crystal; space group; case; theory; remark; result
V6AlSn; Pm-3; neutral Sn vacancy, 32-atom cell, from the pure elements; optB88-vdW; doubtful: it includes the strain energy of another functional's geometry; formation enthalpy 3.1 eV
monoclinic Ti5Ga3; C2/c; -; vdW-DF-C09; -; "D(E) averaged from about 0.4 eV below to about 0.4 eV above EF 1.118 states/eV per atom; spin polarization around the Fermi energy -4.76 %; largest on-site spin moment 0.359 μB"
Hf2PtAu; -; (001) film, about 13 Å thick (on the ordered crystal's own axes), with Zr for the outermost Hf; PBEsol; -; "mean nearest-neighbor separation 2.717 angstrom; separation of the outermost nuclei along the surface normal 11.33 angstrom; distance from a substituent to the closest unsubstituted atom of the slab 2.651 angstrom"
trigonal K2BaMnV2O8; P-3m1; neutral O-site vacancy (5-fold site), supercell size: 28 atoms; HSE06; -; maximum displacement of a host atom from its unrelaxed position 0.530 angstrom
ZnAlPS; R3m; (11-20) surface, 13.4 Å film; PET-MAD-S 1.6+D3(BJ) (machine-learned potential); -; surface energy 0.9 J/m2
Cu14ZnIn; P4/mmm; neutral Cu vacancy (site 4 of 5), 32-atom cell, from the pure elements; r2SCAN-L; doubtful: it includes the strain energy of another functional's geometry; formation enthalpy 1.1 eV
CsK2Au2; Cmc21; -; PBEsol; -; B0 12 GPa
monoclinic ordered W0.25Mo0.75S0.25Se1.75; Pm; neutral Mo-site vacancy (site 2 of 3), supercell size: 24 atoms; DD-PBE0; doubtful; "computed largest spacing between adjacent energy levels near the Fermi level 0.448 eV; computed energy gap between occupied and unoccupied states 0.448 eV"
tetragonal ordered Ba2.5Sr0.5LaIn4; I4/mmm; -; PBEsol; -; B0 32 GPa
orthorhombic Sr2CuS2O; Immm; -; MS-PBEl; doubtful: it includes the strain energy of another functional's geometry; formation energy per atom -1.6 eV/atom
Nb8Co; I4/mmm; (100) surface, 4.8 Å film; PBEsol; -; computed Eg 0.0 eV
MnHgTe2; R-3m; (11-20) surface, 7.6 Å film; BEEF-vdW; -; "D(E) averaged from about 0.2 eV below to about 0.2 eV above EF 0.506 states/eV per atom; spin polarization around the Fermi energy -14.00 %; largest on-site spin moment 3.500 μB"